zinc blende ZnS (F$\bar{4}$3m), Zn-site Sn by HSE06 => no-phonon line energy for electron trapping by the defect in charge state +2 1.77 eV, relaxation energy for electron capture in charge state +2 0.67 eV, mean phonon energy ħω for electron capture at q = +2 40 meV, lower bound on the Huang–Rhys factor S for electron capture in charge state +2 16.7, configuration-coordinate crossing-point barrier for electron capture by the +2 charge state 0.44 eV, luminescence band maximum for radiative capture of an electron by the defect with charge +2 1.09 eV
ordered AlSb$_{0.125}$As$_{0.875}$ (F$\bar{4}$3m), Sb-site O, chemically ordered alloy by HSE06 (remark: a charge may not be stable; this method missed its lab check on levels) => zero-phonon transition energy for hole capture by the q = 0 defect 1.13 eV, E$_{rel}$ (h⁺ capture at q = 0) 0.47 eV, average phonon energy for hole capture in charge state 0 32 meV, lower bound on the Huang–Rhys factor S for hole capture in charge state 0 14.6, classical barrier height E$_{b}$ for nonradiative h⁺ capture at q = 0 0.23 eV, PL band maximum ħω_max for radiative capture of a VBM hole in charge state 0 0.66 eV
zircon-type ZrSiO$_{4}$, Zr-site Ta by r2SCAN with HSE06 band edges (remark: this method missed its lab check on levels) => zero-phonon transition energy for hole capture by the q = 0 defect 4.82 eV, E$_{rel}$ (h⁺ capture at q = 0) 0.89 eV, average phonon energy for hole capture in charge state 0 96 meV, lower bound on the Huang–Rhys factor S for hole capture in charge state 0 9.2, classical barrier height E$_{b}$ for nonradiative h⁺ capture at q = 0 4.37 eV, full width at half maximum of the emission band at room temperature for hole capture at charge 0 0.70 eV
ordered GeSe$_{0.25}$S$_{0.75}$ (P$\bar{1}$), S-site Sn, ordered-alloy cell, site 2i, Ge coordination number 3, mean interatomic distance to these Ge atoms 2.43 Å by DD-RSH-CAM (remark: a charge may not be stable) => zero-phonon transition energy for hole capture by the q = -1 defect 0.90 eV, E$_{rel}$ (h⁺ capture at q = -1) 0.25 eV, average phonon energy for hole capture in charge state -1 18 meV, lower bound on the Huang–Rhys factor S for hole capture in charge state -1 14.0, classical barrier height E$_{b}$ for nonradiative h⁺ capture at q = -1 0.42 eV, PL band maximum ħω_max for radiative capture of a VBM hole in charge state -1 0.65 eV